First-principles data

crystal; space group; theory; mean on site force constant (Bi) [N/m]; mean on site force constant (Si) [N/m]; mean on site force constant (O) [N/m]
Bi2Si3O9; P63/m; r2SCAN; 239; 734; 316